Ag2 Cl6 Te1 (R-3, rhombohedral), two-dimensional (2D) nanosheet, 1 layer | HSE06+D3(BJ) | calculated band gap: 3.59 eV